DFT results

Ge(HPO4)(OH)4²⁻ (aq), trigonal bipyramidal, singlet, ligand bound by 1 phosphoryl O, protonated at phosphoryl O; ligand, in any protonation state: phosphate | B3LYP-D4/C-PCM with no outer waters | O-H bond length of the most positive H 0.970 Å | zero-point energy 217.9 kJ/mol | coordination number of Ge 5
α-cristobalite SiO2(101) with single silanols (one OH per surface Si) at 4.9 per nm², reaction O-SiMe3* + H → O-SiMe2(CH2)* + H2 (hydrogen abstraction by a radical; following O-H* + SiMe3(NMe2) → O-SiMe3* + HNMe2; the grafted Si is bonded to one O of the surface), in-plane supercell area 1.63 nm² | transition-state theory on ωB97M-V//r²SCAN+rVV10 (remark: not checked against measurements) | log10 of the rate of crossing the barrier in s⁻¹ (from the gas at 1 Torr, per free site, 100 °C) -0.4 | log10 of the rate of crossing the barrier in s⁻¹ (from the gas at 1 Torr, per free site, 200 °C) 0.8 | log10 of the rate of crossing the barrier in s⁻¹ (from the gas at 1 Torr, per free site, 300 °C) 1.6 | log10 of the rate of crossing the barrier in s⁻¹ (from the gas at 1 Torr, per free site, 400 °C) 2.2
gaseous Si(OH)3(OEt)⁺, doublet, cation of: ethoxytrihydroxysilane | ωB97X-D3(BJ) | zero-point energy 3.057 eV
bare Ir(111), intact adsorbed EtCOOH, coverage 0.98 per nm² | r²SCAN on r²SCAN+rVV10 geometries | work function with the adsorbate 4.48 eV
beta-N4Si3, complex of substitutional carbon on the nitrogen site and substitutional boron on the silicon site, charge -1, spin 1/2, on the N site with 3 Si at a mean 1.73 Å, about Cs symmetry, nucleus: N with 3 Si at 1.72 to 1.74 Å, 2.92 Å from the atom with the most spin, mean of 2 alike | PBEsol on HSE06 geometries | isotropic ¹⁴N hyperfine coupling a 2.51 MHz | axial ¹⁴N hyperfine coupling b (A∥ = a + 2b) 0.81 MHz | quadrupole coupling eQVzz/h of ¹⁴N -2.17 MHz | net spin on the atom (in its Voronoi cell) 0.013 electrons
AlN, nitrogen self-interstitial, charge +2, spin 1/2, about C1 symmetry, nucleus: N with 1 N at 1.19 Å and 2 Al at 1.95 to 1.99 Å, part of the defect, 1.19 Å from the atom with the most spin | r²SCAN on HSE06 geometries (remark: in a test radical the isotropic part was over 25% off the all-electron value) | isotropic ¹⁴N hyperfine coupling a 7.64 MHz | axial ¹⁴N hyperfine coupling b (A∥ = a + 2b) 17.1 MHz
the reaction SiH2OH* → SiH2* + OH* on Mo(110) | r²SCAN+rVV10//rev-vdW-DF2 (remark: the same calculation in rev-vdW-DF2 missed its lab check) | activation barrier from the adsorbed reactant 0.57 eV
gaseous CdO, name: cadmium monoxide | ωB97M-V//ωB97X-D3(BJ) (remark: spin-contaminated) | Cd 5s share of the orbital emptied by vertical ionization 57 % | O 2p share of the orbital emptied by vertical ionization 29 % | share of the orbital emptied by vertical ionization that lies outside the free atoms' occupied shells 12 % | root-mean-square radius of the orbital emptied by vertical ionization 1.9 Å
compressively strained SiO2/Si(001) (1.5% biaxial), O vacancy (charge 0; 0.4 Å into the Si from the interface; nearest its centre are Si at 1.3 Å, Si at 1.4 Å and O at 2.4 Å) in a stack | PBEsol on HSE06 geometries (remark: atoms' shifts narrowly missed their lab check; one small model of the interface) | initial-state Si 2p binding-energy shift caused by the defect (one atom 3.2 Å from the defect's centre) 0.10 eV | initial-state O 1s binding-energy shift caused by the defect (one atom 3.3 Å from the defect's centre) 0.07 eV | initial-state Si 2p binding-energy shift caused by the defect (one atom 3.3 Å from the defect's centre) 0.09 eV | initial-state Si 2p binding-energy shift caused by the defect (one atom 3.7 Å from the defect's centre) -0.06 eV | initial-state Si 2p binding-energy shift caused by the defect (mean over 2 atoms 3.8 Å from the defect's centre) -0.03 eV | initial-state Si 2p binding-energy shift caused by the defect (mean over 2 atoms 4.0 Å from the defect's centre) 0.14 eV
interstitial F in a non-crystalline In-Ga-Zn mixed oxide (In:Ga:Zn = 2:1:3 by moles of metal), site of a threefold-coordinated fluoride anion at charge -1, F–Zn distances of 1.97, 2.05 and 2.45 Å, Fermi energy at the conduction band edge, with respect to ½F2 | HSE06 (remark: a learned potential made the glass; not checked against measurements; one site in one model) | formation energy (charge -1) -2.91 eV
cleavage of the In–O bond by HF in water for the In(OH)F(H2O)-OIn(OH)2(H2O) cluster model of In2O3, 3 additional explicit water molecules, 1 M etchant, pathway in which the metal first binds the incoming group | ωB97M-V/SMD//B3LYP-D4 (remark: this method missed its lab check; the metal has fewer neighbors than in many solids, so may react far more easily than its film; the metal may hold too few waters; ωB97M-V's barriers on metals are below measured ones; forms with a further bridge, which can be much lower, were left out) | gas-phase electronic part of the Gibbs energy barrier at 25 °C 28.3 kJ/mol | continuum solvation part of the Gibbs energy barrier at 25 °C 13.4 kJ/mol | zero-point part of the Gibbs energy barrier at 25 °C -0.4 kJ/mol | thermal enthalpy part of the Gibbs energy barrier at 25 °C -4.0 kJ/mol | entropic (-TΔS) part of the Gibbs energy barrier at 25 °C 7.8 kJ/mol
one Na atom on free-standing monolayer 1T-ZrS2 with one S vacancy in the upper face, at the transition state for passing through | r²SCAN+rVV10 | height above the sheet's mid-plane 1.50 Å | Bader charge of Na 0.87 e | Hirshfeld moment of Na 0.00 μB | net spin moment 1 μB | shortest Na-S distance 2.79 Å | shortest Na-Zr distance 3.27 Å